Calculated properties

Compound & Space group & Case & Method & Computed smallest direct gap [eV] & expt. \\
\hline
SrSO & Imm2 & lattice fixed to that of CaSO & AM05 & 1.415 & - \\
Sc$_{2}$OS$_{2}$ & P4/nmm & +3.6% equibiaxial strain in (001) & hybrid DFT (HSE06) & 1.071 & - \\
trirutile MgBi$_{2}$O$_{6}$ & - & +1% equibiaxial strain in (001) & r2SCANh & 0.773 & unstrained MgBi2O6 (trirutile, P42/mnm): band gap = 1.61 eV \\
BeNa$_{2}$F$_{4}$ & I$\bar{4}$2m & - & DFT (r2SCAN) & 8.100 & - \\